[PET-OMat-S (machine-learned potential)] (11-20) GeRh2SiZn4 surface [P-6m2], 6.1 Å film (remark: doubtful: the cells may differ in a second way, such as a distortion that only some of them made, so their differences needn't come from the stated change): surface energy σ = 1.14 J/m^2
[HISS] (0001) Mo4Ta3 surface [R-3m], 13.0 Å film (remark: doubtful: it includes the strain energy of another functional's geometry): surface energy σ = 4.11 J/m^2
[r2SCAN+SOC] Sc3PtGa5 [P-62m], (10-10) surface, 22.9 Å film (remark: doubtful: it includes the strain energy of another functional's geometry): surface energy σ = 1.57 J/m^2
[r2SCAN meta-GGA] (10-10) PdPt2Sn6 surface [P-3m1], 15.7 Å film (remark: doubtful: it includes the strain energy of another functional's geometry): surface energy σ = 0.77 J/m^2
[r2SCAN meta-GGA] (101) Ru4VZr5 surface [P4/mmm], 12.7 Å film (remark: doubtful): surface energy σ = 2.34 J/m^2
[PET-OMAD-S (machine-learned potential)] (100) Ca2InIr2 surface [P4/mbm], 10.3 Å film: surface energy σ = 1.10 J/m^2
[MACE-MPA-0 (machine-learned potential)] (001) Np2Se5 surface [P4_2/nmc], 15.5 Å film: surface energy σ = 0.40 J/m^2
[HISS] AgInZrTe3 [P21/m], (010) surface, 8.2 Å film (remark: doubtful: it includes the strain energy of another functional's geometry): surface energy σ = 0.32 J/m^2